Calculated properties

Task: estimate the r2SCAN+rVV10 result for triclinic Br1 Cl4 Li1 (P$\bar{1}$).
Answer: calculated E$_g$ (direct) 2.31 eV